Simulation summary

Formula  System  Method  Remark  Result
α-cristobalite SiO2(101) surface with 4.9 single silanol groups per nm²  band of the antisymmetric Hf-Cl stretch of Cl bonded to Hf (mixed with the skeletal bend at Si bonded to four O; 2 modes per cell) at the reacting site after the step Si-O-H* + HfCl4 → Si-O-HfCl3* + HCl (earlier: SiCl4 binds at O-H and loses Cl as HCl, then H2O replaces the grafted group's Cl with OH, releasing HCl (three times)), supercell cross-section 1.6 nm²  rev-vdW-DF2  the product may have lower forms  avg. bond length (stretching bonds) 2.387 Å
β-Si3N4(0001) with 6.0 NH2 and 6.0 NH per nm²  band of the symmetric N-H stretch of NH2 bonded to Hf (2 modes per cell) at the reacting site after the step N-Hf(NH2)(NEtMe)2* + NH3 → N-Hf(NH2)2(NEtMe)* + HNEtMe (earlier: Hf(NEtMe)4 binds at N-H and loses NEtMe as HNEtMe, then NH3 replaces the grafted group's NEtMe with NH2, releasing HNEtMe), 1.5 nm² cell  r2SCAN+rVV10  the product may have lower forms  avg. bond length (stretching bonds) 1.012 Å; bond-parallel Cartesian force constant k∥ between the two bonded atoms 41.7 eV/Å²